| Formula | Space group | Functional | Result |
|---|---|---|---|
| monoclinic Mg₂O₇V₂ | #12 | DFT-PBEsol | elastic Debye temperature 529.8 K; hole mass (harmonic mean over directions) 2.011 m_e |
| tetragonal PdTi₂Zn | #139 | PBEsol+DMFT | calculated band gap 0.00 eV |